Computed values

crystal & system & method & remark & avg. NN bond length at the Cd atom [angstrom] & minimum nearest-neighbor bond length d_min of Cd [angstrom] & maximum nearest-neighbor (NN) distance d_max of Cd [angstrom] & displacement of the Cd atom from its ideal lattice site [angstrom] & magnetic moment per dopant atom [μ_B] & mean NN distance dNN of the replaced atom (undoped host) [angstrom] \\
\hline
Cd-doped GaN (P63mc, 6.25% of Ga sites substituted, 2.7×10²¹ cm⁻³) & periodic impurity array (q = 0), undoped r2SCAN latt. params., site sym. 3m & r2SCAN & not checked against measurements & 2.140 & 2.124 & 2.145 & 0.07 & 0.99 & 1.948 \\